DFT results

crystal; symmetry; method; result
Cr1 Fe5; Cmmm; r2SCAN; "unscreened plasma frequency 3.99 eV; Fermi-surface rms average of vF 3.62 ×10⁵ m/s; ρ0 × λ 12.4 ×10⁻¹⁶ Ω m²; ωp,min 3.44 eV; maximum plasma energy ħω_p 4.45 eV; ρλ along the most favorable axis 10.7 ×10⁻¹⁶ Ω m²"
Bi1 Cl6 Cr1 Rb1; C2; r2SCAN+U+rVV10; me* 5.00 m_0
WPd12Ga3; P4/mmm; r2SCAN; "unscreened plasma frequency 2.61 eV; Fermi-surface rms average of vF 2.88 ×10⁵ m/s; ρ0 × λ 24.3 ×10⁻¹⁶ Ω m²; ωp,min 1.63 eV; maximum plasma energy ħω_p 2.98 eV; ρλ along the most favorable axis 19.5 ×10⁻¹⁶ Ω m²"
HfTi7N8; Fm-3m; r2SCAN; "modulus of rigidity (G) 193 GPa; Young's modulus (Y) 474 GPa; Poisson ratio 0.23; density 6.64 g/cc; K 291 GPa; universal anisotropy index (5G_V/GR + KV/KR − 6) 0.13"
Al1 Pt1 Rh1 Ti1; I4̄m2; r2SCAN; "C11 283 GPa; C12 188 GPa; C13 167 GPa; C33 323 GPa; C44 89.6 GPa; C66 172 GPa"
Ca1 Ir3 Zr2; P4/mmm; r2SCAN; "Bader volume averaged over Ca sites 13.0 Å³; Bader volume averaged over Zr sites 12.1 Å³; Bader volume averaged over Ir sites 25.1 Å³"
As1 Ge1 K1 Te3; P2₁/m; r2SCAN+rVV10; mean atomic volume 32.1 A^3/atom
In1 La3 Te2; Immm; r2SCAN+rVV10; resistivity × MFP, worst axis 72.5 ×10⁻¹⁶ Ω m²